formula & space group & system & theory & remark & result \\
\hline
KIrTe2 & P-3m1 & - & optB88-vdW & - & bulk elastic modulus 50 GPa \\
SrAu2Te2 & P-3m1 & - & LDA & - & volume per atom 28 A^3/atom \\
Cu4SnSiS6 & Cm & -3.6% biaxial strain in the (001) plane, other dimensions held & r2SCAN+D3(BJ) & - & ΔE vs. the undeformed cell 30.47 meV/atom; average in-plane stress (σxx + σyy)/2 (tensile > 0) -7.982 GPa \\
ordered Cs0.5Rb0.5KAuSb & Pm & - & N12-SX & doubtful: it includes the strain energy of another functional's geometry & energy relative to the composition-weighted average of RbKAuSb and CsKAuSb in their Ama2 forms -0.113 meV/atom \\
Hf2TiSe3S3 & P1 & - & optB88-vdW & doubtful: it includes the strain energy of another functional's geometry & energy relative to the composition-weighted average of Hf2TiSe6 and Hf2TiS6 in their R-3 forms 1.619 meV/atom \\
Sr3CaO4 & Pm-3m & - & DD-RSH-CAM & - & theoretical electronic band gap 6.6 eV \\
Zr3VCo2 & Fmm2 & - & TPSS & doubtful: it includes the strain energy of another functional's geometry & energy relative to the composition-weighted average of V2Co and Zr2Co in their I4/mcm forms 87.73 meV/atom \\
Cd2Al2Se3Te2 & P-3m1 & - & PET-OMAD-S+D3(BJ) (machine-learned potential) & - & bulk elastic modulus 45 GPa \\
BeCd3S4 & P-43m & +1% biaxial strain in the (001) plane & r2SCAN+D3(BJ)-ATM & without LO-TO splitting & highest phonon wavenumber at q = 0 (without LO–TO splitting) 459 cm-1 \\
ZnN2F2 & C2/m & at 0.5 GPa & rVV10 & doubtful & c-axis length 7.706 angstrom \\
Zr2TiTe6 & C2/m & - & rVV10 & - & bulk elastic modulus 31 GPa \\
Hf2TaSe4Te2 & P3m1 & -1% uniaxial strain along [1-100] & r2SCAN+D3(BJ) & - & density of electronic states g(E) within roughly 0.2 eV on either side of the Fermi level 0.350 states/eV per atom; ΔE vs. the undeformed cell 0.785 meV/atom; applied uniaxial stress (σ > 0 for tension) -0.991 GPa \\
BaCuGa3 & I4mm & - & HSE & - & density of electronic states g(E) within roughly 0.2 eV on either side of the Fermi level 0.346 states/eV per atom \\
CuSiO3 & Pmma & - & LDA & not the ground state & magnetization M 0.2 Bohr magnetons per atom \\
Sr2Ag2AsPO8 & Amm2 & +2% uniaxial strain along [010] & vdW-DF-C09 & - & theoretical electronic band gap 1.7 eV \\
AlB2-type NbB2 & P6/mmm & - & optPBE-vdW & - & ρ × λ parallel to the c axis 5.915 10⁻¹⁶ Ω m² \\